crystal & space group & system & functional & remark & result \\
\hline
Mo3 Nb5 & P4/mmm & - & DFT-PBEsol & - & density of states N(E) averaged over approximately E$_{F}$ ± 0.2 eV 0.778 states/eV per atom; Voigt–Reuss–Hill shear modulus 75.36 GPa; isotropic Young's modulus in the Voigt–Reuss–Hill (VRH) scheme 202.7 GPa; single-crystal elastic constant C11 383.7 GPa; single-crystal elastic constant C12 133.5 GPa; single-crystal elastic constant C13 140.7 GPa \\
(001) Ga1 Pt2 Si1 surface & P2$_{1}$/m & 18.7 Å thick film & MS1 & - & density of states N(E) averaged over approximately E$_{F}$ ± 0.2 eV 0.302 states/eV per atom \\
Hf1 In1 Ni1 Pt1 & - & (110) thin film, approx. thickness 9 Å, Sn instead of the outermost In & DFT-HSE06 & - & density of states N(E) averaged over approximately E$_{F}$ ± 0.2 eV 0.447 states/eV per atom \\
HfNiGe & P63mc & - & WC & - & density of states N(E) averaged over approximately E$_{F}$ ± 0.2 eV 0.244 states/eV per atom \\
(110) Au4 Rh1 Y5 surface & P4/mmm & 10.0 Å thick film & DFT-r2SCAN & doubtful & density of states N(E) averaged over approximately E$_{F}$ ± 0.2 eV 0.695 states/eV per atom \\
(11$\bar{2}$0) Co1 Fe1 Pt1 surface & P$\bar{6}$m2 & 10.2 Å thick film & DFT-r2SCAN & - & density of states N(E) averaged over approximately E$_{F}$ ± 0.2 eV 0.587 states/eV per atom; spin polarization near the Fermi level -58.01 %; largest on-site spin moment 3.172 μ_B \\
Sc3ZnAl2 & P4/mmm & (110) surface, 9.3 Å film & HISS & - & density of states N(E) averaged over approximately E$_{F}$ ± 0.2 eV 0.456 states/eV per atom \\
Ti4Ir2Co & R-3m & (10-11) surface, 10.9 Å film & DFT-r2SCAN & doubtful & density of states N(E) averaged over approximately E$_{F}$ ± 0.2 eV 0.724 states/eV per atom; spin polarization near the Fermi level 2.95 %; largest on-site spin moment 1.479 μ_B \\
(010) Ga1 Pd2 Sr2 surface & C2/c & 11.9 Å thick film & WC & - & density of states N(E) averaged over approximately E$_{F}$ ± 0.2 eV 0.504 states/eV per atom \\
(001) Nb1 Ni3 surface & Pmmn & 4.5 Å thick film & DFT-PBEsol & - & density of states N(E) averaged over approximately E$_{F}$ ± 0.2 eV 0.932 states/eV per atom \\
(100) Ag1 Au1 Ba1 Ge2 surface & I$\bar{4}$m2 & 9.1 Å thick film & DFT-r2SCAN & - & density of states N(E) averaged over approximately E$_{F}$ ± 0.2 eV 0.416 states/eV per atom \\
(110) ordered Ta$_{0.25}$Nb$_{0.75}$Ru surface & P4/mmm & 4.3 Å thick film & DFT-HSE06 & - & density of states N(E) averaged over approximately E$_{F}$ ± 0.2 eV 0.706 states/eV per atom \\
Mg2Rh & I4/mmm & (110) surface, 11.2 Å film & r2SCAN+rVV10 & doubtful & density of states N(E) averaged over approximately E$_{F}$ ± 0.2 eV 0.448 states/eV per atom \\
(100) Mg1 Mn1 Si1 surface & P4/nmm & 7.6 Å thick film & DFT-HSE06 & - & density of states N(E) averaged over approximately E$_{F}$ ± 0.2 eV 0.347 states/eV per atom; spin polarization near the Fermi level -14.91 % \\
V & Fd$\bar{3}$m & - & AM05 & - & density of states N(E) averaged over approximately E$_{F}$ ± 0.2 eV 1.505 states/eV per atom \\
As1 P1 Sr2 Zn1 & - & (100) thin film, ~14 Å thick, indexed on the ordered crystal's axes, outermost P replaced by Sb & DFT-r2SCAN & - & density of states N(E) averaged over approximately E$_{F}$ ± 0.2 eV 0.248 states/eV per atom \\